Within DFT-r2SCAN, AuInGa in F-43m is found to have a bare conduction-electron plasma energy E$_{p}$ of 7.48 eV, a lowest volume plasmon energy E$_{p}$ of 10.96 eV, a plasmonic FOM (−Re ε/Im ε) at 633 nm of 0.00, a solar absorptance of an opaque sample of 26 %, a luminous transmittance T$_{lum}$ for a 10 nm thin film of 11 % and a mean imaginary dielectric constant ε₂ due to interband transitions at wavelengths of 800 to 2500 nm of 32.

Within DFT-r2SCAN, Mg$_{7}$Au$_{2}$Ga in P3m1 is found to have an electron occupation of the 5d subshell per gold atom of 9.8, a barycentre of the filled part of the Au 5d band referenced to the Fermi energy of -5.16 eV, an electron occupation of the 4s subshell per gallium atom of 1.7, a barycentre of the filled part of the Ga 4s band referenced to the Fermi energy of -6.41 eV, an electron occupation of the 4p subshell per gallium atom of 3.9 and a barycentre of the filled part of the Ga 4p band referenced to the Fermi energy of -2.29 eV.

Within DFT-r2SCAN, Ti$_{3}$NbPd in C2/m is found to have a bare conduction-electron plasma energy E$_{p}$ of 3.31 eV, a minimum unscreened ħω_p over polarizations of 2.27 eV, a lowest volume plasmon energy E$_{p}$ of 11.41 eV, a plasmonic FOM (−Re ε/Im ε) at 633 nm of 0.25, a solar absorptance of an opaque sample of 37 % and a luminous transmittance T$_{lum}$ for a 10 nm thin film of 25 %.

Within r²SCAN+rVV10, CuMoTeO6 in P21212 is found to have a m$_{h}$* (∥ b) of 2.5 m_e, a hole effective mass along the a axis of 7.0 m_e and a c-axis hole effective mass of 30 m_e.